First-principles data

Calculations on SrTi<sub>2</sub>Nb<sub>2</sub>O<sub>6</sub> (P4/mmm) with r2SCANh yield a calculated electronic band gap of 0.00 eV. Calculations on Mg<sub>3</sub>TeSe<sub>2</sub> (Immm) with an optimally tuned hybrid with spin-orbit coupling yield a calculated electronic band gap of 2.07 eV. Calculations on Lu<sub>3</sub>TaO<sub>7</sub> (C222<sub>1</sub>) with DD-RSH-CAM with spin-orbit coupling yield a calculated electronic band gap of 6.32 eV. With HSE06, we obtain for Nd<sub>3</sub>AlSe<sub>6</sub> (Cmc2<sub>1</sub>) (remark: 4f levels left out) a calculated electronic band gap of 2.46 eV. With r2SCAN+rVV10, we obtain for Cd<sub>3</sub>Te<sub>2</sub>Se (Imm2) a calculated electronic band gap of 0.99 eV. Calculations on Al<sub>2</sub>WO<sub>6</sub> (P4<sub>2</sub>/mnm) with r2SCAN yield a calculated electronic band gap of 2.01 eV. With DD-RSH-CAM with spin-orbit coupling, we obtain for Rb<sub>2</sub>GeSe<sub>3</sub> (C2/m) a calculated electronic band gap of 3.49 eV. Calculations on ordered Mg<sub>0.5</sub>Cd<sub>0.5</sub>Te (P-4m2) with HSE06 yield a calculated electronic band gap of 2.36 eV.